DFT results

PBE0-D3(BJ)/SMD//B3LYP-D4 predicts that the wet-etch step in which HF and H3O⁺ in water jointly break the Hf-O bond of the HfO2 cluster model Hf(OH)F2-OHf(OH)3 (3 further explicit waters, etchant at 1 mol/L, its parts already together, a path on which the metal first binds the new group) (remark: this method missed its lab check; the change with temperature is unreliable; the metal has fewer neighbors than in many solids, so may react far more easily than its film; the metal may hold too few waters; ωB97M-V's barriers on metals are below measured ones; forms with a further bridge, which can be much lower, were left out) has a per-bond log10 TST rate (rate in s⁻¹) for 1 M preassociated etchant at T = 80 °C of 3.5.

ωB97M-V//r2SCAN+rVV10 gives the ligand transfer F* + TiCl4 → Cl* + TiFCl3, which hands Cl to a top In atom (originally bonded to 6 F; already with 2 Cl in place of as many F) on InF3(01-12) (1.17 nm² cell) (remark: not checked against measurements; the ligand ends on another atom) an energy of the separated products relative to the separated reactants of -0.27 eV.